Computed values

r2SCAN+rVV10 run on α-cristobalite SiO₂(101) surface with 4.9 single silanol groups per nm², band of the O-H stretch of OH bonded to Hf (the 3rd highest in wavenumber of 3 such; one mode per cell) at the reacting site before the step Hf-O-H* + SiH3(NiPr2) → Hf-O-SiH3* + HNiPr2 (earlier: HfCl4 binds at O-H and loses Cl as HCl, then H2O replaces the grafted group's Cl with OH, releasing HCl (three times)), 1.6 nm² per periodic cell finished: avg. bond length (stretching bonds) = 0.962 Å, Cartesian IFC between the bonded atoms in the bond direction = 49.6 eV/Å²
PBEsol run on bare Si(100), with buckled dimers (p(2×2)), band of the antisymmetric C-H stretch of CH3 bonded to N (mixed with the antisymmetric C-H stretch of CH3 bonded to C; the higher in wavenumber of 2 such; 6 modes per cell) at the reacting site after the step Hf(NEtMe)4 → Hf(NEtMe)3* + NEtMe*, 1.2 nm² cell (remark: the product may have lower forms) finished: avg. bond length (stretching bonds) = 1.106 Å